Within PBEsol, K3Lu3S5Se (P31m, trigonal) is found to have a ΔH_f of -1.82 eV atom⁻¹.
Within PBEsol, Ge2Ni2PdV (P4mm, tetragonal) (P = 15 GPa) (remark: without LO-TO splitting) is found to have an ω_max(Γ) of 341 cm⁻¹.
Within LDA, AlMo2Ti3 (P4/mmm, tetragonal) is found to have a calculated band gap E_g of 0.00 eV.
Bi4O4Se3 (Amm2, orthorhombic) was studied in LAK (remark: doubtful: it includes the strain energy of another functional's geometry), where its ΔH_f equals -0.91 eV atom⁻¹.
Within AM05, ω-titanium is found to have a lowest optical-branch frequency at the BZ center (negative for an imaginary mode) of 138.9 cm⁻¹.
Zr3IrCu2Zn3 (P-62m) was studied in HSE06, where its calculated band gap E_g equals 0.00 eV.
Within PBEsol, FrLuSe2 (R-3m, rhombohedral) ((10-10)-plane biaxial strain: -0.8%) (remark: without LO-TO splitting) is found to have an ω_max(Γ) of 168 cm⁻¹.
Within PBEsol, AuInS2 (R-3m, rhombohedral) is found to have a lowest optical-branch frequency at the BZ center (negative for an imaginary mode) of 63.16 cm⁻¹.
Within EAM (force field), Au3Cu (P4/mmm, tetragonal) is found to have a lowest optical-branch frequency at the BZ center (negative for an imaginary mode) of 63.87 cm⁻¹.
Pb4S4SeSr (Imm2, orthorhombic) was studied in MACE-MPA-0 (machine-learned potential), where its shear sound speed (polycrystalline) equals 1.897 km s⁻¹ and its θ_D from elastic constants equals 207.3 K.
Within r2SCAN-L, titanium tritelluride (P2_1/m, monoclinic) (P = 2 GPa) is found to have an electronic density of states near the Fermi level (within about 0.2 eV) of 0.348 states/eV per atom.
Within r2SCAN+SOC, HfV2C2 (Immm) is found to have a calculated band gap E_g of 0.00 eV.
Within PBEsol, CdCu2O4Si (C2/m, monoclinic) is found to have a bulk modulus K of 147 GPa.
Within MACE-MPA-0+D3(BJ) (machine-learned potential), Bi6Ca4O13 (Amm2, orthorhombic) (P = 5 GPa) is found to have a volume per atom of 15.1 A^3/atom.
As4C2Si (Pn-3m, cubic) was studied in PET-MAD-S 1.6 (machine-learned potential), where its lowest optical-branch frequency at the BZ center (negative for an imaginary mode) equals -226.0 cm⁻¹.
HgMg2Te4Zn (Pmm2, orthorhombic) ((100)-plane biaxial strain: +0.8%) was studied in HSE06, where its calculated minimum direct band gap equals 1.722 eV.